DFT results

compound & system & theory & remark & favoured charge state with the Fermi energy at the 4H-SiC VBM [e] & thermodynamically stable charge state with the Fermi level at the 4H-SiC CBM [e] \\
\hline
interstitial hydrogen near the interfaces of SiO$_{2}$ on the polar basal faces of 4H-SiC & a-SiO$_{2}$ on 4H-SiC(000$\bar{1}$), C face, interface 2, 3.1 Å into the SiO$_{2}$, neighbours 1 O at q = +1, 1 O at q = -1 & HSE06 hybrid DFT & one site in one model; shallow levels aren't counted; its rebonding leaves an atom further out short of a bond; the H stays a proton, with its electrons on the stack's own atoms & 1 & -1 \\